With ωB97M-V without VV10//ωB97X-D3(BJ), we obtain for gaseous PdOCl (name: chlorooxopalladium) (remark: not checked against measurements) an isotropic static electronic polarizability of 8.28 Å³.
With ωB97M-V without VV10//ωB97X-D3(BJ), we obtain for gaseous GaMe3(C2H4) (name: (ethylene)trimethylgallium) (remark: not checked against measurements) an isotropic static electronic polarizability of 14.3 Å³.
Calculations on gaseous SiH3(dmae) (name: (2-dimethylaminoethoxy)silane) with ωB97M-V without VV10//ωB97X-D3(BJ) (remark: not checked against measurements) yield an isotropic static electronic polarizability of 13.6 Å³.
Calculations on gaseous Ta(CH2Ph)Cl4 (name: (benzyl)tetrachlorotantalum) with ωB97M-V without VV10//ωB97X-D3(BJ) (remark: not checked against measurements) yield an isotropic static electronic polarizability of 27.0 Å³.
With ωB97M-V without VV10//ωB97X-D3(BJ), we obtain for gaseous HfF2(OH) (name: difluoro(hydroxo)hafnium) (remark: not checked against measurements) an isotropic static electronic polarizability of 7.67 Å³.
Calculations on gaseous InH3(NHMe2) (name: (dimethylamine)trihydridoindium) with ωB97M-V without VV10//ωB97X-D3(BJ) (remark: not checked against measurements) yield an isotropic static electronic polarizability of 11.7 Å³.
Calculations on gaseous ZrCl3(NSi2H6) (name: trichloro(disilylamido)zirconium) with ωB97M-V without VV10//ωB97X-D3(BJ) (remark: not checked against measurements) yield an isotropic static electronic polarizability of 20.9 Å³.
Calculations on gaseous Rh(allyl)(CO)2 (name: (allyl)dicarbonylrhodium) with ωB97M-V without VV10//ωB97X-D3(BJ) (remark: not checked against measurements) yield an isotropic static electronic polarizability of 15.0 Å³.